DFT results

RPBE-D3//r²SCAN+rVV10 run on SiF4 adsorbed on β-Si3N4(0001) with 6.0 NH2 and 6.0 NH per nm², coverage 0.67 per nm², intact (remark: not checked against measurements) finished: binding energy to the surface (negative if bound) = -0.60 eV